First-principles data

With PBEsol on HSE06 geometries, we obtain for Au on a lattice site in carbon (Fd-3m) (charge state -2, total spin 1/2, point group approx. Cs) a net spin on all the Au atoms of 0.24 electrons and a net spin on all the C atoms of 0.76 electrons.
Calculations on the band of the antisymmetric Hf-O stretch of O bonded to three Hf (mixed with the skeletal bend at Hf bonded to seven O; one mode per cell) at the reacting site before the step HfCl3* → HfCl2* + Cl* (earlier: HfCl4 dissociates at its bond to Cl) on bare monoclinic HfO2(-111) (1.3 nm² cell) with PBEsol (remark: not checked against measurements) yield an infrared intensity (per cell, field normal to the surface) of 59 km/mol.
With B3LYP-D4/C-PCM, we obtain for intermediate II of the aqueous-phase hydrolysis of Si–N in SiF$_3$–NHSi(NH$_2$)$_3$ (silicon nitride cluster) (3 further explicit waters, in pure water, associative path; at this point: adduct) a Si-N distance (bond to the leaving group) of 1.730 Å, a Si-O distance (new bond) of 1.680 Å and an angle between the new bond and the bond to the leaving group of 123 degrees.
With PW6B95-D3(BJ)//ωB97X-D3(BJ), we obtain for the gas-phase protolysis Ti(CH3O)2Br2 + CH3OH → Ti(CH3O)3Br + HBr (remark: the same calculation in ωB97M-V missed its lab check on activation energies; the saddle lies below the separated products) an activation enthalpy at 298 K (from separated reactants, singlet path) of 6.8 kJ/mol.
Calculations on vanadium (V, which isn't a vacancy) on Mg's site in MgAl2O4 spinel (Fd-3m) (with the pure elements as reservoirs) with rev-vdW-DF2 with HSE06 band edges (remark: not checked against measurements) yield a formation energy with Fermi level in mid gap of 2.16 eV and a most stable charge with Fermi level in mid gap of 1 e.
With RPBE, we obtain for grain-boundary Sc in fcc Cu (Σ17 symmetric tilt, (410) plane, [001] axis) (area per solute atom of 0.79 nm²) (remark: the same calculation in r2SCAN missed its lab check) a segregation energy from a substitutional site in bulk Cu (negative if bound) (most stable site) of -1.27 eV.
Calculations on a complex of Mg at the Ga position and Si at the Ga position in cubic gallium phosphide (net charge 0 e) with r2SCAN (remark: such values missed their lab check, which had only other elements; one k-point can split like atoms by about 0.3 eV) yield an initial-state Ga 2p binding-energy shift from the perfect crystal (mean over 2 atoms 5.1 Å from the defect's centre) of 0.18 eV and an initial-state Ga 2p binding-energy shift from the perfect crystal (one atom 5.8 Å from the defect's centre) of 0.13 eV.
With B3LYP-D4/C-PCM, we obtain for the transition state of the first step of aqueous silicon–nitrogen bond cleavage by OH⁻ in the silicon nitride model compound Si(NH$_2$)$_2$(OH)–NHSiH$_3$ (2 further explicit waters, etchant at 1 mol/L, associative path; at this point: Si-O forms and H transfer) a Si-N distance (bond to the leaving group) of 1.762 Å, a magnitude of the imaginary frequency of 185 cm-1, a Si-O distance (forming bond) of 2.434 Å and an angle between the forming bond and the bond to the leaving group of 178 degrees.
Calculations on a surface O atom (bonded to 4 La; 0.8 Å below the adsorbate-free surface's top heavy atom) beside intact adsorbed HfCl4 on bare hexagonal La2O3(0001) (coverage 0.83 per nm²) with r2SCAN+rVV10 yield a shortest bond length O-La of 2.31 Å and a longest bond length O-La of 2.71 Å.
With one-shot HSE06 on r2SCAN+rVV10 orbitals and geometries, we obtain for a freestanding Hf$_{0.5}$Zr$_{0.5}$O$_2$ membrane with (111) faces and 6 cation layers, derived from the monoclinic P21/c polymorph (Hf and Zr in alternate planes, bare, doped with 1 La for Hf and 1 interstitial H per 49 Å² cell, dopants in the second cation layer) (remark: the same calculation in r2SCAN+rVV10 missed its lab check) a segregation energy from the film's middle (negative if favorable) of -1.074 eV per La.
Calculations on an extra C atom in amorphous Ta75Si25 (in one cell, at the highest saddle of the easiest endless path, with nearby atoms Ta 2.02, Ta 2.05, Ta 2.11, Ta 2.30, Ta 2.33 Å away) with r2SCAN (remark: a learned potential made the glass; no mode is imaginary here, as the unstable one also moves the host) yield a vibrational frequency of C in the fixed host (lowest of three modes) of 385 cm⁻¹, a vibrational frequency of C in the fixed host (middle of three modes) of 408 cm⁻¹ and a vibrational frequency of C in the fixed host (highest of three modes) of 740 cm⁻¹.
Calculations on Mg hopping between interstitial positions in molybdenum phosphide (P-6m2) with r2SCAN yield a Bader charge of Mg (at the transition state) of 1.53 e, a magnetic moment of Mg (at the transition state) of 0 μB, a relaxation volume (at the transition state) of 17.7 Å³, a shortest Mg-P distance (at the transition state) of 2.26 Å and a shortest Mg-Mo distance (at the transition state) of 2.46 Å.
With harmonic transition-state theory on optB88-vdW//rev-vdW-DF2, we obtain for the reaction N2* → 2 N* on Rh(211) precovered with 9.4 NH per nm² (1.07 nm² cell) (remark: the same calculation in rev-vdW-DF2 missed its lab check on clean surfaces' barriers; the layer rearranges into a higher form than its reference, and a lower one may exist; the barrier may be too high, as the path starts above the reactants' lowest state) a log10 of the backward rate constant in s⁻¹ (300 °C, per site at unit coverages) of 6.5.
With r2SCAN, we obtain for Al on Sc's site next to Zr on Sc's site in cubic Sc2O3 (Ia-3) (charge -1, C1 symmetry, atom: the defect's Al, with 6 O as neighbours) an on-site force constant (stiffest axis, with all other atoms held) of 19.1 eV/Å², an on-site force constant (middle axis, with all other atoms held) of 13.4 eV/Å² and an on-site force constant (softest axis, with all other atoms held) of 10.8 eV/Å².
Calculations on a complex of Zn at the In position and an In vacancy in c-indium oxide (6-fold O-coordinated In site (mean distance 2.18 Å) and 6-fold O-coordinated In site (mean distance 2.19 Å), total magnetic moment 2 μB for q = 0 and 1 μB for q = -1) with DD-r2SCAN (remark: such values missed their lab check) yield a vertical photoionization energy (electron release from charge -1) of 2.89 eV.
With transition-state theory with Eckart tunneling on PBE0-D3(BJ)//ωB97X-D3(BJ), we obtain for the vapor-phase conversion of Al(CH$_3$)$_2$Cl to Al(N(CH$_3$)$_2$)(CH$_3$)Cl by protonolysis with HN(CH$_3$)$_2$ (byproduct CH$_4$) (remark: the same calculation in ωB97M-V missed its lab check on rates) a log10 of the rate constant in cm³ molecule⁻¹ s⁻¹ (100 °C, high-pressure limit) of -14.9, a log10 of the rate constant in cm³ molecule⁻¹ s⁻¹ (200 °C, high-pressure limit) of -14.8, a log10 of the rate constant in cm³ molecule⁻¹ s⁻¹ (300 °C, high-pressure limit) of -14.7 and a log10 of the rate constant in cm³ molecule⁻¹ s⁻¹ (400 °C, high-pressure limit) of -14.6.
With HSE06 ΔSCF on r2SCAN+rVV10 geometries, we obtain for a C atom (in C5H7O2; bonded to H and 2 C) of reacted acetylacetone (enol) (split into C5H7O2 (on Al) and H (on O)) on hydroxylated α-Al2O3(1-102), with 4.1 terminal OH and 4.1 bridging OH per nm² (coverage 0.82 per nm²) (remark: other products may be lower) a core-level C 1s binding energy (from the vacuum level of the adsorbate-free surface, calibrated to one measured line) of 289.60 eV.
With HISS + one-dimensional multiphonon theory with HSE06 coupling, we obtain for Fe at the Ti position in anatase (titanium dioxide) (overall spin moment 4 μB when the defect charge is +2, 3 μB when it is +1) (remark: the same atoms are lower as another defect; the spin is unsure; a lower electronic state was found; from an extrapolated curve; other routes probably dominate; such values missed their lab check badly, and real capture can be far faster) a direct multiphonon capture cross-section at 300 K (electron capture at charge +2) of 9.2e-22 cm².
With DD-r2SCAN, we obtain for a complex of Mg at the Hf position and interstitial H in HZO (Pc) (overall spin moment 0 μB when the defect charge is +1, 1 μB when it is 0) (remark: one charge is never the lowest (negative U); one vibration describes it poorly; the host also self-traps holes; such barriers missed their lab check, and real ones can be far lower) a classical capture barrier from the configuration-coordinate curves (hole capture at charge 0) of 0.47 eV.
Calculations on a Ta atom (in C12H29N3Ta; bonded to 3 N, and to N of the surface) of the adsorbed product of the step Ta(NtBu)(NEt2)3 → Ta(NtBu)(NEt2)2* + NEt2* on clean TiN(100) slab (at a coverage of 0.86/nm²) with r2SCAN+rVV10 (remark: the product may have lower forms) yield a shortest bond length Ta-N of 1.88 Å, a longest bond length Ta-N of 2.12 Å, a bond length Ta-N (to the surface) of 2.01 Å and a height above the adsorbate-free surface's top heavy atom of 2.1 Å.
With r2SCAN ΔSCF, we obtain for a Zn atom (with a share of the trapped electrons; neighbours O at 1.93 and 2.16 Å; nearest metal Zn at 2.41 Å; 1.53 Å from the defect) at an O vacancy with one H 2.2 Å away (charge -1; as H on metal; the missing O was bonded to 1 Ga and 3 Zn; the metals nearest to the vacant site are Zn at 1.5 Å, Zn at 1.9 Å, Zn at 2.1 Å, Ga at 2.3 Å and Ga at 3.4 Å) in amorphous Ga-Zn oxide (Ga:Zn = 1:1) (remark: not checked against measurements; a learned potential made the glass; the structure isn't a minimum in HSE06; metals trap two of the electrons; without the cell's charged background, about 0.2 eV higher per unit of positive charge) a core-level Zn 2p binding-energy shift (relative to its element's mean in the defect-free film) of 0.02 eV.
With r2SCAN+rVV10, we obtain for polar orthorhombic (Pca21) HfO2 with Ho on 12.5% of the cation sites and compensating vacancies on 3.12% of the O sites (stress-free, one quasi-random Hf28Ho4O62 cell) (remark: not checked against measurements) a Hill bulk modulus of 213 GPa and a Hill shear modulus of 94 GPa.
With PBEsol, we obtain for the band of the Si-O stretch of OH bonded to Hf and Si (one mode per cell) at the reacting site after the step O-Hf(C5H5)(OH)2* + H2O → O-Hf(OH)3* + CpH (earlier: HfCp(NMe2)3 binds at O-H and loses NMe2 as HNMe2, then H2O replaces the grafted group's NMe2 with OH, releasing HNMe2 (twice)) on α-cristobalite SiO$_2$(101) surface with 4.9 single silanol groups per nm² (A$_{cell}$ = 1.6 nm²) (remark: not checked against measurements; the product may have lower forms; rough, from few k-points) an infrared intensity (per cell, summed over both in-plane directions) of 88 km/mol.
With RPBE, we obtain for a complex of Ga on a lattice site and N on a lattice site in diamond-cubic germanium (at the measured lattice, charge 0, C3v symmetry, local vibrational mode: the highest of 2, 2-fold degenerate) a harmonic wavenumber (64-site cell, one k-point) of 411 cm-1.